Compound, Symmetry, Case, Functional, Remark, Result
copper, Fm-3m, "Mo impurity on the (100) surface, Mo line density of one atom per 7.6 Å of ledge, unreconstructed vicinal (9 -1 1) face with ledges along [011] and terraces 11.4 Å across", RPBE on rescaled PBEsol geometries, not checked against measurements; relaxed with another moment than this method's, "step binding energy (most stable step site vs. most stable terrace site, positive if the step is favored) 0.36 eV; step energy change Δβ per unit length (Mo moved from terrace to step) -46 meV/Å; log₁₀ of the step/terrace Boltzmann population ratio per site at 25 °C (lowest-energy site of each, dilute limit) 6.1; log₁₀ of the step/terrace Boltzmann population ratio per site at 200 °C (lowest-energy site of each, dilute limit) 3.9; log₁₀ of the step/terrace Boltzmann population ratio per site at 400 °C (lowest-energy site of each, dilute limit) 2.7"
anatase-type TiO2 with a clean exposed (101) plane, -, "ordered monolayer of the phosphonic acid C12H27O3P (R-PO(OH)2 → RPO3H* + H*, R = dodecyl, H* on a surface anion), coverage 2.58 molecules nm⁻², 1 per surface cell", BEEF-vdW on rev-vdW-DF2 geometries, not checked against measurements, "average reaction energy per adsorbate (uncoated surface and gas as reference, negative = favourable) -2.43 eV"
NH2 adsorbate on Ru(0001) precovered with acetylacetonate (acac) at an areal density of 2.5 nm⁻², -, "1.59 nm² cell, acac: acetylacetonate", optB88-vdW//rev-vdW-DF2, the same calculation in rev-vdW-DF2 missed its lab check on clean surfaces, "E_f (vs. NH3(g), H2(g)) -0.74 eV"
t-phase ZrO2 (P42/nmc) with 6.25% Co (cation-site basis) and 3.12% compensating O vacancies (O-site basis), -, "zero external stress, random alloy modelled by one Zr30Co2O62 SQS", r²SCAN+rVV10, this method missed its lab check, mean static dielectric constant at fixed strain 40.3; lowest eigenvalue of the clamped static dielectric tensor 20.5; middle principal static relative permittivity at fixed strain 48.9; maximum principal value of the clamped static dielectric tensor (constant strain) 51.4
reaction RhCp(CO)2* + H* → Rh(CO)2* + CpH* on Si-terminated MnP-type RhSi(011) (axes b < a < c), -, -, r²SCAN+rVV10//rev-vdW-DF2, this method puts whole depositions too far uphill, Δ_rE for separately adsorbed species -1.47 eV
Si-terminated C54-TiSi2(111) with one Ti atom 4.7 Å below the surface replaced by I, -, axis convention a < b < c, RPBE on rescaled rev-vdW-DF2 geometries, the same calculation in rev-vdW-DF2 missed its lab check on pure metals; the clean surface is partly reconstructed, E_f(I_Ti) vs. HI(g) − 0.5 H2(g) and solid Ti 7.02 eV
amorphous oxide of In and Zn in the atomic ratio 1:3, -, "Zn atom (neighbours O at 1.79, 1.92 and 1.98 Å; nearest metal Zn at 2.58 Å; 2.53 Å from the defect) at an O vacancy (charge +2; the missing O was bonded to 4 Zn; nearest metals Zn at 2.4 Å, Zn at 2.5 Å, Zn at 2.5 Å, Zn at 2.6 Å and Zn at 2.8 Å)", r²SCAN ΔSCF, "not checked against measurements; a learned potential made the glass; without the cell's charged background, about 0.2 eV higher per unit of positive charge", Zn 2p XPS binding energy shift vs. the mean over Zn atoms in the defect-free film 0.53 eV
ruthenium aluminide, Pm-3m, "self-supporting film (orientation (110), thickness 0.63 nm), thickness: 3 atomic layers, adsorbate: H (ordered, top side only), coverage: 7.9 atoms/nm²", PBEsol on rescaled r²SCAN geometries, not checked against measurements, "adsorption energy per H atom relative to ½ H2 (negative = bound, no ZPE) -0.92 eV"
"AsH3 adsorbed on bare θ-TaN(0001), ending in Ta", -, "coverage 1.12 per nm², reacted: split into AsH (on Ta) and 2 × H (on Ta), 2 As-H bonds opened", r²SCAN+rVV10, "the surface is metastable, as it has a lower form", summed Bader charge over the original adsorbate atoms -1.98 e; Δφ upon adsorption -0.15 eV
low-density a-InGaZnO4 (ρ = 5.53 g/cm³), -, hydroxyl's O at interstitial H (charge +1), r²SCAN with half a core hole, such values missed their lab check; a learned potential made the glass; some sites aren't minima in HSE06; some sites include a lasting rearrangement of the glass, "photon energy at which the O K-edge absorption cross-section rises to 0.25 Mb (mean of 16 sites, 1 eV broadening, calibrated on the experimental ZnO peak) 533.79 eV; min E_onset of the O K edge (16 sites, σ_abs = 0.25 Mb, broadening 1 eV, aligned to exp. ZnO peak) 532.70 eV; oxygen K-edge X-ray absorption threshold, highest of 16 sites, taken where the cross section reaches 0.25 Mb with 1 eV broadening and calibration against the measured peak of ZnO 534.97 eV; standard deviation (1σ) of the O K-edge absorption onset over 16 sites 0.70 eV; centre of gravity of the oxygen K-edge absorption spectrum over 528–548 eV, with 1 eV broadening and calibration to the measured peak of ZnO, averaged across 16 sites 540.22 eV; O K-edge NEXAFS centroid position over 528–548 eV, lowest among 16 sites, after broadening by 1 eV and aligning to the peak measured for ZnO 539.79 eV"
monoclinic hafnium oxide, P2_1/c, "La atom occupying a Hf lattice site, charge +2, spin 3/2, about C1 symmetry, nucleus: O with 3 Hf at 2.13 to 2.17 Å, 1 La at 2.37 Å and 1 O at 2.37 Å, 2.37 Å from the atom with the most spin", hybrid DFT (HSE06), "a lower, rearranged state exists", spin-up minus spin-down p occupation in the atom's PAW sphere 0.049 electrons
Nb6Zn7, R-3m, r2SCAN-relaxed structure, LAK, -, "resistivity–mean free path product for transport along a, constant-λ approximation 38.7 ×10⁻¹⁶ Ω m²; product of bulk resistivity and electron mean free path for current along c, with constant mean free path 24.3 ×10⁻¹⁶ Ω m²; resistivity-mean free path product ρλ in the constant-λ approximation (from the orientationally averaged conductivity) 32.3 ×10⁻¹⁶ Ω m²"
single Cl atom inserted into amorphous Ta2N, -, "most favorable site in a single supercell, 2.44, 2.46, 2.50 and 2.72 Å from nearby Ta atoms, zero-point energy not included", PBEsol on rescaled r²SCAN geometries, not checked against measurements; a cell of the glass isn't fully settled; a learned potential made the glass, absorption energy per atom at the most stable site relative to Cl2 gas -0.85 eV
amorphous SiO2 with 4.1 OH/nm², -, "reaction O-H* + BCl3 → O-BCl2* + HCl (first ligand exchange), surface supercell of 1.45 nm²", ωB97M-V//r²SCAN+rVV10 with a CCSD(T) cluster correction, not checked against measurements; one patch of a glass that a learned potential made, "E_ads before reaction (negative = bound) -0.77 eV; reaction energy with both reactants and products at infinite separation -0.55 eV; E(adsorbed products) − E(separated reactants), before desorption -0.86 eV; energy of desorption of the gaseous product 0.31 eV"
amorphous oxide of In and Ga in the atomic ratio 1:2, -, "In atom (bonded to 6 O at 2.08 to 2.36 Å), defect-free, melt-quenched sample 1", r²SCAN with semicore states, "such values missed their lab check, which had only other elements; a learned potential made the glass; the sign means little, as η is near 1", nuclear quadrupole interaction constant C_Q(¹¹⁵In) -235 MHz
pseudomorphic Zn/Nb(100), -, 1 atomic layer, r²SCAN+rVV10, -, work function (WF) 4.51 eV; shortest interfacial bond length to substrate Nb 2.75 Å; average Bader charge of the first-layer atoms -0.36 e; unsigned Hirshfeld spin moment per atom in the outermost layer 0.00 μB
"HfI4 on the Si(100)-(2×1):Cl surface, one Cl on every dimer atom", -, "coverage 0.85 per nm², reacted: split into HfClI3 (with Cl from the surface, unbound) and I (on Si), 1 Hf-I bond opened", RPBE-D3//r²SCAN+rVV10, not checked against measurements; other products may be lower, adsorption energy of the reacted state relative to the gas-phase molecule (negative if exothermic) -0.60 eV
C2H2* → 2 CH* step on Rh(111) bearing an adlayer of 6.0 CO/nm², -, A = 1.01 nm², rev-vdW-DF2, -, carbon–carbon distance in the transition structure (bond being broken) 2.31 Å; magnitude of the imaginary frequency at the transition state in the rigid-slab approximation 221 cm^-1; net atomic Bader charges summed over the adsorbate in the transition state -0.33 e; ΔE_ZPE‡ for the forward reaction -0.07 eV
amorphous Al2O3 with 7.2 OH per nm², -, "inhibitor layer of FC6H4NH2 (bound by FC6H4NH2 + OH* → C6H5NF* + H2O), 1.11 nm² cell", r²SCAN+rVV10, this method missed its lab check on layers' densities and losses; one patch of a glass that a learned potential made; the full layer is unfavourable at 200 °C and 100 Pa; the slab has a lower form, coverage-dependent reaction energy per added molecule (2.7 to 3.6 molecules per nm²) 0.34 eV; coverage-dependent reaction energy per added molecule (3.6 to 4.5 molecules per nm²) 0.67 eV
the gas-phase dissociative ionization e⁻ + BrF2 → BrF⁺ + F + 2 e⁻, -, -, PBE0-D3(BJ)//ωB97X-D3(BJ), not checked against measurements, thermodynamic threshold energy at 0 K 13.00 eV
wurtzite ZnO, P63mc, "Cu on Zn's site next to a vacancy of Zn, charge +1, spin 2, about C1 symmetry, nucleus: O with 1 Cu at 1.82 Å and 2 Zn at 1.95 Å, 1.82 Å from the atom with the most spin", hybrid DFT (HSE06), the ground state is unsure; sensitive to the k-mesh, spin-up minus spin-down p occupation in the atom's PAW sphere 0.350 electrons
SiBr4 on clean Mo(110), -, "coverage 0.89 per nm², reacted: split into SiBr (on Mo) and 3 × Br (on Mo), 3 Br-Si bonds opened", r²SCAN+rVV10, -, summed Bader charge over the original adsorbate atoms -2.12 e; Δφ upon adsorption 0.02 eV
"N-doped m-ZrO2 (P21/c), 3.12% of anion sites substituted, with 1.56% compensating O vacancies", -, "lattice-matched to the (001) plane of the polar phase at +2% biaxial strain, in its own lowest-energy orientation, Zr32O61N2 supercell", r²SCAN+rVV10, -, "effective coordination of Zr atoms 6.6; d_mean(Zr), bond length 2.141 Å; effective coordination of N atoms 3.8; d_mean(N), bond length 2.143 Å; effective coordination of O atoms 3.4; d_mean(O), bond length 2.142 Å"
amorphous In-Ga-Zn oxide (In:Ga:Zn = 10:1:1), -, "O atom (bonded to 4 In; 2.61 Å from the defect) at an O vacancy holding two H (charge 0; as two H on metals; the missing O was bonded to 3 In and 1 Zn; nearest metals In at 2.1 Å, In at 2.2 Å, Zn at 2.3 Å, In at 3.1 Å and In at 3.2 Å)", DFT (r2SCAN), not checked against measurements; a learned potential made the glass; with the core hole its sign may differ, O 1s XPS binding energy shift (initial-state approximation) referenced to the mean of all O sites in the defect-free film 0.04 eV; initial-state O 1s core-level shift (CLS) from the same atom's binding energy in the pristine structure -0.24 eV